Q: What does ωB97M-V//PBE0-D3(BJ) give for the gas-phase reaction AsEt3 + H2O → AsEt2(OH) + C2H6 (remark: not checked against measurements)?
A: The reaction enthalpy at 298 K is -25.4 kJ mol⁻¹, the ΔG (298 K, 1 bar) is -28 kJ mol⁻¹, the ΔG (500 K, 1 bar) is -30 kJ mol⁻¹ and the ΔG (700 K, 1 bar) is -32 kJ mol⁻¹.

Q: What does harmonic transition-state theory on RPBE//rev-vdW-DF2 give for H atom transfer from adsorbed CH2CHCC to the Al-terminated Al3Ta(110) surface, leaving CHCHCC*?
A: The 200 °C forward rate constant, log10(k/s⁻¹) is 2.2, the 300 °C forward rate constant, log10(k/s⁻¹) is 4.2, the 400 °C forward rate constant, log10(k/s⁻¹) is 5.6 and the log10 of the reverse rate constant in s⁻¹ at 300 °C, per site at unit coverages is 7.5.

Q: What does a mean-field microkinetic model on r2SCAN+rVV10//rev-vdW-DF2 (worse than guessing on published processes) give for Mo3Si-on-Mo3Si(110) thermal ALD (Si-terminated starting surface, MoF5 pulse then Si3H8 pulse) (doses: 10 Pa for 2 s then 100 Pa for 10 s, with 5 s purges) (remark: this model missed its lab check; growth from the precursor alone may be false; some by-products' volatility is assumed; saturation is unsure, as dense layers rebuild the surface; self-limited growth, off the film's composition; the amount may depend on the film's assumed reach; the outcome rests on a by-product's vapour pressure, which is very unsure)?
A: The net Mo loading per cycle at T = 200 °C is 17 atoms/nm² and the net Si loading per cycle at T = 200 °C is 34 atoms/nm².

Task: estimate the r2SCAN-D4//PBE0-D3(BJ) result for the gas-phase reaction BH2(NiPr2) → BH2(NHiPr) + propene (remark: not checked against measurements).
Answer: reaction enthalpy at 298 K 67.2 kJ mol⁻¹